* caesium silver bismuth chloride double perovskite: vdW-DF2 ΔHf -1.61 eV atom⁻¹